Computed values

With optB88-vdW, we obtain for Ge2SeTe (Pmc2_1) a hole conductivity effective mass (directional harmonic mean) of 0.458 m_e. With DFT (PBEsol), we obtain for BaSrPb2O6 (Imm2) (remark: doubtful) a hole conductivity effective mass (directional harmonic mean) of 0.877 m_e. With DFT-LDA, we obtain for Ag10SbPS8 (Cm) a hole conductivity effective mass (directional harmonic mean) of 0.850 m_e. Calculations on AlGaCl6 (C2) with r2SCAN+rVV10 yield a hole conductivity effective mass (directional harmonic mean) of 1.677 m_e. Calculations on Cd2HgZn5S8 (Pm) with DFT-LDA yield a hole conductivity effective mass (directional harmonic mean) of 0.370 m_e and a mixing energy relative to Hg3Zn5S8 and Cd3Zn5S8 in the Pm structure of 0.510 meV/atom. Calculations on K5SrCaP3 (I-4m2) with DFT (PBE) yield a hole conductivity effective mass (directional harmonic mean) of 0.636 m_e, a Hill shear modulus of 12.63 GPa, an aggregate Young's modulus Y (VRH) of 31.55 GPa, a Γ-point frequency of the computational cell's topmost phonon branch of 220.4 cm^-1, a ν_VRH of 0.249 and a longitudinal wave speed cL in a polycrystal of 4.262 km/s. Calculations on Ag4AlGa3Se4Te4 (C2) with DFT (PBEsol) yield a hole conductivity effective mass (directional harmonic mean) of 0.133 m_e and a mixing energy relative to AgAlSeTe and AgGaSeTe in the I212121 structure of 0.540 meV/atom. Calculations on Ga4TeSe3 (Cm) with r2SCAN+D3(BJ) yield a hole conductivity effective mass (directional harmonic mean) of 0.299 m_e. Calculations on a sheet of GeO (P4/nmm) (5 layers) with rev-vdW-DF2 yield a hole conductivity effective mass (directional harmonic mean) of 1.260 m_e. Calculations on hafnium titanate (HfTiO4) (Pmn2_1) with DFT (PBE) yield a hole conductivity effective mass (directional harmonic mean) of 2.123 m_e. Calculations on Cd6Te2S3Se (Cm) with vdW-DF yield a hole conductivity effective mass (directional harmonic mean) of 0.193 m_e and a mixing energy relative to Cd6S5Se and Cd6Te5Se in the Cm structure of 19.00 meV/atom. With DFT-LDA, we obtain for a freestanding sheet of β-zirconium chloronitride (layer count 1) a hole conductivity effective mass (directional harmonic mean) of 3.096 m_e.